First-principles data

| compound | space group | method | theoretical bandgap [eV] | measured |
|---|---|---|---|---|
| Cs4CaH4S | I4/m | G0W0 with spin-orbit coupling | 4.75 | - |
| Rb3SiH3S2 | I4cm | hybrid DFT (HSE06) | 4.09 | - |
| MgZnGaS3Cl | Pm | hybrid DFT (HSE06) | 2.40 | - |
| Y2Te2Se | R-3m | QSGW | 1.60 | - |
| potassium magnesium indium oxide (KMg2InO4) | P2/m | r2SCAN+rVV10 | 3.28 | - |
| Be2GeSiAs4 | P21 | HSE06 with spin-orbit coupling | 1.14 | - |
| K4Co2W2N7 | P-1 | hybrid DFT (HSE06) | 1.58 | - |
| cesium lithium scandium chloride (Cs2LiScCl6) | Fm-3m | DD-RSH-CAM with spin-orbit coupling | 7.61 | - |
| palladium germanide (Pd5Ge3) | C2/c | DFT (r2SCAN) | 0.00 | - |
| SnSO4 | Cmcm | hybrid DFT (HSE06) | 3.91 | - |
| aluminum telluride (Al2Te3) | Cmc21 | hybrid DFT (HSE06) | 2.35 | Al2Te3 (phase not stated): band gap 2.5 eV |
| ZnReSiO2N2 | P-4m2 | DFT (r2SCAN) | 1.85 | - |